Calculated properties

aqueous conversion of [Sr(C2H3O2)(H2O)8]⁺ (capped square antiprismatic, singlet, ligand bound by 1 carboxyl O) to [Sr(C2H3O2)(H2O)7]⁺ (dodecahedral, singlet, ligand bound by 1 carboxyl O), balanced by liquid water; ligand, in any protonation state: acetate by LC-ωPBE-D3(BJ)/SMD//B3LYP-D4 with no outer waters (remark: not checked against measurements) => standard Gibbs energy change at 25 °C -11.1 kJ/mol
the aqueous conversion of [Hf(C2F3O2)(OH)3(H2O)2] (distorted octahedral, singlet, ligand bound by 1 carboxyl O) to [Hf(C2F3O2)(OH)3(H2O)3] (capped octahedral, singlet, ligand bound by 1 carboxyl O), balanced by liquid water; ligand, in any protonation state: trifluoroacetate by PBE0-D3(BJ)/SMD//B3LYP-D4 with no outer waters (remark: not checked against measurements) => standard Gibbs energy change at 25 °C 29.7 kJ/mol
the aqueous conversion of [YF2(OH)(H2O)5] (square antiprismatic, singlet) to [YF2(OH)(H2O)3] (octahedral, singlet), balanced by liquid water by ωB97M-V/SMD//B3LYP-D4 with 12 explicit outer waters and a learned potential's vibrations (remark: not checked against measurements; unsure by about 10 kJ/mol) => standard Gibbs energy change at 25 °C 2.0 kJ/mol
aqueous conversion of [BiF3(H2O)2] (distorted square pyramidal, singlet) to [BiF3(H2O)] (seesaw, singlet), liquid water as the balancing species by r²SCAN-D4/SMD//B3LYP-D4 with no outer waters (remark: not checked against measurements) => standard Gibbs energy change at 25 °C 0.2 kJ/mol
aqueous conversion of [Mn(H2O)6]²⁺ (octahedral, sextet) to [Mn(H2O)5]²⁺ (trigonal bipyramidal, sextet), liquid water as the balancing species by ωB97M-V/SMD//B3LYP-D4 with no outer waters (remark: not checked against measurements) => standard Gibbs energy change at 25 °C 18.7 kJ/mol
aqueous conversion of [YCl(H2O)7]²⁺ (dodecahedral, singlet) to [YCl(H2O)6]²⁺ (capped octahedral, singlet), liquid water as the balancing species by r²SCAN-D4/SMD//B3LYP-D4 with no outer waters (remark: not checked against measurements) => standard Gibbs energy change at 25 °C 11.1 kJ/mol
aqueous conversion of [SbF4(H2O)]⁻ (distorted square pyramidal, singlet) to [SbF4]⁻ (seesaw, singlet), liquid water as the balancing species by LC-ωPBE-D3(BJ)/SMD//B3LYP-D4 with no outer waters (remark: not checked against measurements) => standard Gibbs energy change at 25 °C -18.8 kJ/mol
aqueous conversion of [Mn(C2H3O2)(H2O)4]⁺ (distorted octahedral, sextet, ligand bound by 2 carboxyl O) to [Mn(C2H3O2)(H2O)5]⁺ (octahedral, sextet, ligand bound by 1 carboxyl O), balanced by liquid water; ligand, in any protonation state: acetate by LC-ωPBE-D3(BJ)/SMD//B3LYP-D4 with no outer waters (remark: not checked against measurements) => standard Gibbs energy change at 25 °C 6.9 kJ/mol
aqueous conversion of [Fe(HCO3)(OH)(H2O)4]⁺ (octahedral, sextet, ligand bound by 1 O, protonated at O) to [Fe(HCO3)(OH)(H2O)3]⁺ (octahedral, sextet, ligand bound by 2 O, protonated at O), balanced by liquid water; ligand, in any protonation state: carbonate by ωB97M-V/SMD//B3LYP-D4 with no outer waters (remark: not checked against measurements) => standard Gibbs energy change at 25 °C 4.2 kJ/mol
aqueous conversion of [Y(C2H3O2)(H2O)6]²⁺ (dodecahedral, singlet, ligand bound by 2 carboxyl O) to [Y(C2H3O2)(H2O)8]²⁺ (tricapped trigonal prismatic, singlet, ligand bound by 1 carboxyl O), balanced by liquid water; ligand, in any protonation state: acetate by LC-ωPBE-D3(BJ)/SMD//B3LYP-D4 with no outer waters (remark: not checked against measurements) => standard Gibbs energy change at 25 °C 28.7 kJ/mol
the aqueous conversion of [Fe(C2H8N2)(OH)(H2O)3]²⁺ (octahedral, sextet, ligand bound by 2 amine N) to [Fe(C2H9N2)(OH)2(H2O)3]²⁺ (octahedral, sextet, ligand bound by 1 amine N, protonated at amine N), balanced by liquid water; ligand, in any protonation state: ethylenediamine by LC-ωPBE-D3(BJ)/SMD//B3LYP-D4 with no outer waters (remark: not checked against measurements) => standard Gibbs energy change at 25 °C 24.7 kJ/mol
the aqueous conversion of [TeCl(OH)3(H2O)2] (distorted octahedral, singlet) to [TeCl(OH)3(H2O)] (square pyramidal, singlet), balanced by liquid water by LC-ωPBE-D3(BJ)/SMD//B3LYP-D4 with no outer waters (remark: not checked against measurements) => standard Gibbs energy change at 25 °C -12.1 kJ/mol
aqueous conversion of [TiOCl3(OH)]²⁻ (distorted square pyramidal, singlet) to [TiOCl3(OH)(H2O)]²⁻ (octahedral, singlet), liquid water as the balancing species by LC-ωPBE-D3(BJ)/SMD//B3LYP-D4 with no outer waters (remark: not checked against measurements) => standard Gibbs energy change at 25 °C 9.5 kJ/mol
aqueous conversion of [Ce(SO4)(H2O)7]⁺ (dodecahedral, doublet, ligand bound by 1 sulfuryl O) to [Ce(SO4)(H2O)8]⁺ (tricapped trigonal prismatic, doublet, ligand bound by 1 sulfuryl O), balanced by liquid water; ligand, in any protonation state: sulfate by PBE0-D3(BJ)/SMD//B3LYP-D4 with no outer waters (remark: not checked against measurements) => standard Gibbs energy change at 25 °C 9.4 kJ/mol
aqueous conversion of [Co(HO2)3(H2O)3]⁻ (octahedral, quartet, ligand bound by 3 O, protonated at O ×3) to [Co(HO2)3(H2O)2]⁻ (trigonal bipyramidal, quartet, ligand bound by 3 O, protonated at O ×3), balanced by liquid water; ligand, in any protonation state: peroxide by LC-ωPBE-D3(BJ)/SMD//B3LYP-D4 with no outer waters (remark: not checked against measurements) => standard Gibbs energy change at 25 °C -25.8 kJ/mol
aqueous conversion of [Zn(C3H4N2)2(H2O)4]²⁺ (octahedral, singlet, ligand bound by 2 ring N, protonated at ring N ×2) to [Zn(C3H4N2)2(H2O)3]²⁺ (trigonal bipyramidal, singlet, ligand bound by 2 ring N, protonated at ring N ×2), balanced by liquid water; ligand, in any protonation state: pyrazole by r²SCAN-D4/SMD//B3LYP-D4 with no outer waters (remark: not checked against measurements) => standard Gibbs energy change at 25 °C 4.5 kJ/mol
aqueous conversion of [GeF(OH)3(H2O)] (trigonal bipyramidal, singlet) to [GeF(OH)3] (tetrahedral, singlet), liquid water as the balancing species by ωB97M-V/SMD//B3LYP-D4 with no outer waters (remark: not checked against measurements) => standard Gibbs energy change at 25 °C -6.0 kJ/mol
aqueous conversion of [WO3(C2H4NO2)(OH)]²⁻ (octahedral, singlet, ligand bound by 1 amine N and 1 carboxyl O) to [WO3(C2H4NO2)(OH)]²⁻ (trigonal bipyramidal, singlet, ligand bound by 1 amine N), ligand, in any protonation state: glycinate by ωB97M-V/SMD//B3LYP-D4 with 12 explicit outer waters and a learned potential's vibrations (remark: not checked against measurements; unsure by about 10 kJ/mol) => standard Gibbs energy change at 25 °C 50.0 kJ/mol
aqueous conversion of [VO(H2O2)(O2)(H2O)3]⁺ (distorted pentagonal bipyramidal, singlet, ligand bound by 2 O and 1 OH, protonated at O and coordinated O) to [V(O2)2(H2O)3]⁺ (pentagonal bipyramidal, singlet, ligand bound by 4 O), balanced by liquid water; ligand, in any protonation state: peroxide by PBE0-D3(BJ)/SMD//B3LYP-D4 with no outer waters (remark: not checked against measurements) => standard Gibbs energy change at 25 °C 2.9 kJ/mol
aqueous conversion of [Sr(C6H4O2)(H2O)6] (distorted dodecahedral, singlet, ligand bound by 2 phenolic O) to [Sr(C6H4O2)(H2O)7] (capped square antiprismatic, singlet, ligand bound by 2 phenolic O), balanced by liquid water; ligand, in any protonation state: catecholate by r²SCAN-D4/SMD//B3LYP-D4 with no outer waters (remark: not checked against measurements) => standard Gibbs energy change at 25 °C 0.9 kJ/mol
aqueous conversion of [VO2(H2PO4)(H2O)3] (distorted octahedral, singlet, ligand bound by 1 phosphoryl O, protonated at phosphoryl O ×2) to [VO2(H2PO4)(H2O)2] (trigonal bipyramidal, singlet, ligand bound by 1 phosphoryl O, protonated at phosphoryl O ×2), balanced by liquid water; ligand, in any protonation state: phosphate by LC-ωPBE-D3(BJ)/SMD//B3LYP-D4 with no outer waters (remark: not checked against measurements) => standard Gibbs energy change at 25 °C -14.5 kJ/mol
the aqueous conversion of [CuF2(H2O)4] (octahedral, doublet) to [CuF2(H2O)3] (square pyramidal, doublet), balanced by liquid water by r²SCAN-D4/SMD//B3LYP-D4 with no outer waters (remark: not checked against measurements) => standard Gibbs energy change at 25 °C -4.5 kJ/mol
aqueous conversion of [Al(C6H4NO2)(H2O)4]²⁺ (octahedral, singlet, ligand bound by 1 carboxyl O and 1 ring N) to [Al(C6H5NO2)(OH)(H2O)4]²⁺ (octahedral, singlet, ligand bound by 1 carboxyl O, protonated at ring N), balanced by liquid water; ligand, in any protonation state: picolinate by r²SCAN-D4/SMD//B3LYP-D4 with no outer waters (remark: not checked against measurements) => standard Gibbs energy change at 25 °C 14.0 kJ/mol
the aqueous conversion of [Co(C4H5NO4)(H2O)3] (octahedral, quartet, ligand bound by 1 amine N and 2 carboxyl O) to [Co(C4H5NO4)(H2O)4] (octahedral, quartet, ligand bound by 1 amine N and 1 carboxyl O), balanced by liquid water; ligand, in any protonation state: iminodiacetate by r²SCAN-D4/SMD//B3LYP-D4 with no outer waters (remark: not checked against measurements) => standard Gibbs energy change at 25 °C 31.7 kJ/mol